Simulation summary

With r²SCAN+rVV10, we obtain for RbCdCl$_3$ (rubidium cadmium trichloride) (Pnma, no. 62) an average self-force constant of Rb of 34 N/m, an average self-force constant of Cd of 90 N/m and an average self-force constant of Cl of 57 N/m.

Calculations on BaAu$_2$SnS$_4$ (C222$_1$, no. 20) with r²SCAN+rVV10 yield an E$_f$ of -0.89 eV per atom.

With r²SCAN+rVV10, we obtain for MoO(P$_2$O$_7$) (C2/m, no. 12) a maximum phonon frequency of 1363 cm⁻¹, a highest LO phonon frequency at Γ of 1362 cm⁻¹, an average phonon frequency of 516 cm⁻¹, a Debye temp. (from avg. phonon frequency) of 989 K, a width of the largest phonon bandgap of 103 cm⁻¹ and an E$_{ZPE}$ of 95.9 meV/atom.

Calculations on electrons in the conduction band of BaLa$_2$ZnO$_5$ (I4/mcm, no. 140) with r²SCAN + SOC yield a S (600 K, doping 1e+18 cm⁻³) of -589 uV/K, a S (600 K, doping 1e+19 cm⁻³) of -392 uV/K, a S (600 K, doping 1e+20 cm⁻³) of -202 uV/K and a S (600 K, doping 1e+21 cm⁻³) of -58 uV/K.

Calculations on BaSr2AsN (P4/mmm) with HSE06 + SOC yield an intrinsic carrier concentration at 300 K of 3.4e+14 cm⁻³, an intrinsic carrier concentration at 600 K of 1.5e+17 cm⁻³ and an intrinsic carrier concentration at 900 K of 1.8e+18 cm⁻³.

With DFT (r2SCAN), we obtain for SrCa$_2$WO$_6$ (R3, no. 146) (T/K = 600) a frequency at 50% cumulative lattice thermal conductivity for 100 nm grains of 59 cm⁻¹ and a frequency at 90% cumulative lattice thermal conductivity for 100 nm grains of 158 cm⁻¹.

Calculations on pyrochlore lutetium dititanate with DFT (r2SCAN) (remark: has imaginary modes; without LO-TO splitting) yield a highest Γ-point phonon frequency of 802 cm⁻¹.

With r²SCAN+rVV10, we obtain for Ac$_2$NI$_2$Cl (Ibam, no. 72) (T/K = 600) a cutoff frequency for 50% of the phonon heat transport of 43 cm⁻¹ and a cutoff frequency for 90% of the phonon heat transport of 361 cm⁻¹.

With DFT (r2SCAN), we obtain for Cu$_2$GeO$_3$ (Cc, no. 9) an energy above the convex hull of 182 meV/atom, a cohesive energy E$_c$ of 4.35 eV per atom and a density of 5.52 g/cm³.

With DFT (r2SCAN), we obtain for Y$_3$Zn$_{11}$ (Immm, no. 71) a maximum phonon frequency of 240 cm⁻¹, an average phonon frequency of 136 cm⁻¹, a Debye temp. (from avg. phonon frequency) of 262 K, a width of the largest phonon bandgap of 0 cm⁻¹, an E$_{ZPE}$ of 25.4 meV/atom and a constant-volume specific heat capacity at 298 K of 0.340 J g⁻¹ K⁻¹.

Calculations on MgHgCd$_2$Se$_4$ (I-42m, no. 121) (T/K = 300) with r²SCAN+rVV10 yield a median mean free path of heat carriers of 38 nm, a median group speed of heat-conducting phonon modes of 1.5 km s⁻¹ and a median τ of heat-carrying phonons of 26 ps.

Calculations on Sn$_2$GeSi (I-42d, no. 122) (T/K = 600) with DFT (r2SCAN) yield a single-grain lattice thermal conductivity κ$_l$ (a axis, 100 nm grain) of 6.0 W/mK, a grain-interior phonon thermal conductivity parallel to b at 100 nm grain size of 6.0 W/mK and a lattice contribution to the thermal conductivity along c within one grain of size 100 nm of 5.5 W/mK.

With r²SCAN+U, we obtain for NiSO$_4$ (nickel sulphate) (Cmcm, no. 63) (T/K = 300) a frequency at 50% cumulative lattice thermal conductivity for 100 nm grains of 117 cm⁻¹ and a frequency at 90% cumulative lattice thermal conductivity for 100 nm grains of 229 cm⁻¹.

Calculations on AgIn$_2$AsS$_2$ (I-4m2, no. 119) (T/K = 300) with r²SCAN+rVV10 yield a κ$_{lat}$ of 1.4 W/mK, an isotopically pure lattice thermal conductivity of 1.4 W/mK, a phonon thermal conductivity for a grain size of 100 nm of 1.1 W/mK, a phonon thermal diffusivity D$_{ph}$ of 0.93 mm²/s, a ρc_v of 1.52 MJ/(m³ K) and a C$_v$-weighted anharmonic phonon linewidth as % of frequency of 3.2.

Calculations on BaIrO$_4$ (P-1, no. 2) with r²SCAN and HSE06 (remark: has imaginary modes) yield an optical permittivity ε$_{opt}$ of 4.33, a refractive index of 2.08, an optical anisotropy Δn of 0.547, a sub-bandgap reflectance of 0.123, an electronic part of the polarisability (α$_{el}$) of 12.4 Å³ per formula unit and an ω$_{LO}$,max of 816 cm⁻¹.

With HSE06 + SOC, we obtain for p-type carriers in BaCa$_2$O$_3$ (P-3m1, no. 164) a (S²σ/τ)_max at T = 300 K of 18 ×10¹⁰ W/(m K² s), a (S²σ/τ)_max at T = 600 K of 47 ×10¹⁰ W/(m K² s) and a (S²σ/τ)_max at T = 900 K of 55 ×10¹⁰ W/(m K² s).